yttrium- and silicon-doped Pca2_1 HfO2 with the two dopants on 6.25% and 3.12% of the cation sites respectively and 1.56% of the O sites vacant for charge compensation (cell relaxed to zero stress, single Hf29Y2SiO63 SQS, all units switched together via the tetragonal structure) was studied in HSE06 on r2SCAN+rVV10 geometries (remark: not checked against measurements), where its barrier height for polarization switching equals 56.2 meV per formula unit.
La-doped rutile TiO2 with 1 La replacing Ti and 1 interstitial H per 16 formula units (lowest-energy configuration found, relaxed to zero stress, space group P1, parent rutile axes with a ≤ b) was studied in GGA-PBEsol (remark: not checked against measurements; the rutile cell is partly reconstructed; the rutile cell can't hold a distortion that may lower it; undoped rutile TiO2 comes out much too soft; includes local shifts around the defects), where its average Ti polar off-centering along a equals 0.009 Å, its site-averaged Ti polar displacement δ_b equals 0.025 Å and its average Ti polar off-centering along c equals 0.047 Å.